First-principles data

According to HSE, a lead atom occupying an indium lattice site in In1 N1 (25% Pb doping) has a calculated energy separation between the highest filled and lowest empty states of 0.000 eV.

At the r²SCAN level, a neutral tin monovacancy (next to 4 Ge) in monoclinic Ge3 Si4 Sn3 (Cm, monoclinic) (simulation box of 30 atoms) shows a calculated energy separation between the highest filled and lowest empty states of 0.000 eV.

At the HSE06@PBE level, N substituting for S (6-fold site) in Rb2GeS3 (C2/m) (5.56% N) shows a calculated energy separation between the highest filled and lowest empty states of 2.314 eV, a M_tot per cell of 1 Bohr magnetons and a highest spin moment of any atom of 0.292 Bohr magnetons.

According to GGA-PBE, a lead atom occupying an antimony lattice site in cubic Ag1 Ba2 Sb1 (Fm-3m, cubic) (substitution level 1/8) has a calculated energy separation between the highest filled and lowest empty states of 0.000 eV.

At the HSE06+D3(BJ) level, a neutral tellurium monovacancy in cubic Ga1 Li3 Sr1 Te4 (P-43m, cubic) (simulation box of 36 atoms) shows a calculated energy separation between the highest filled and lowest empty states of 1.349 eV.

At the LDA level, a bismuth atom occupying a selenium lattice site (site 1 of 3) in trigonal In4 S1 Se3 (P3m1, trigonal) (substitution level 1/12) shows a calculated energy separation between the highest filled and lowest empty states of 0.000 eV.

At the GGA-PBEsol level, a germanium atom occupying an arsenic lattice site (next to 1 Al and 3 Ga) in orthorhombic Al1 As2 Ga3 Sb2 (Pmm2, orthorhombic) (12.5% Ge doping) shows a calculated energy separation between the highest filled and lowest empty states of 0.000 eV.

According to GGA-PBEsol, a phosphorus atom occupying a tellurium lattice site (next to 2 Mn and 2 Zn) in orthorhombic Mn1 Ni1 Te4 Zn2 (Pmm2, orthorhombic) (25% P doping, +2% biaxial strain in the (001) plane ({001} in the parent tetragonal cell)) (remark: doubtful: the moment doesn't fit the electron count, so bands are partly filled on this k-mesh) has a calculated energy separation between the highest filled and lowest empty states of 0.000 eV.